DFT results

* C11H12FIN4O3 (P1): r2SCAN+rVV10 reciprocal of the direction-averaged inverse hole effective mass 2.389 m_e
* CaMg2NiSe4 (Fmmm): r2SCAN (remark: doubtful) reciprocal of the direction-averaged inverse hole effective mass 0.573 m_e
* Zn2SSe (R3m), at 3 GPa: r2SCAN reciprocal of the direction-averaged inverse hole effective mass 0.336 m_e
* Pb4CdSe2Te3 (R3m): r2SCAN reciprocal of the direction-averaged inverse hole effective mass 0.238 m_e
* C24H22N2O4 (P-1): non-SCC DFTB+LJ (tight binding) reciprocal of the direction-averaged inverse hole effective mass 7.144 m_e
* ilmenite-type ZnSiO3, +2.4% uniaxial strain along [0001]: SOGGA (remark: doubtful) reciprocal of the direction-averaged inverse hole effective mass 1.800 m_e
* Rb2InBr4Cl (I4mm): r2SCAN (remark: doubtful) reciprocal of the direction-averaged inverse hole effective mass 1.550 m_e
* SrTaNO2 (Pmc21): TPSS reciprocal of the direction-averaged inverse hole effective mass 0.709 m_e, median optical transition energy E_med 5.686 eV